| Crystal | Symmetry | System | Functional | Remark | net magnetization [Bohr magnetons per atom] |
|---|---|---|---|---|---|
| C7H7Cl2CuN7 | P-1 | at 3 GPa | mTASK | - | 0.04 |
| SmAg2Ge2 | I4/mmm | +1% isotropic strain within the (001) plane | mTASK | - | 1.15 |
| FeBi2F8 | C2/m | - | r²SCAN0 | - | 0.36 |
| TiMnO3-II | - | - | PBEsol | not the ground state | 1.00 |